{"formula": "HfNi3Ge2 (hafnium nickel germanide)", "sg": "C2/m", "xc": "a calculation of the electrons' pair interaction (RPA screening on LDA's bands, with Morel-Anderson retardation)", "effective Coulomb repulsion μ* at a phonon energy scale of 25 meV": 0.11}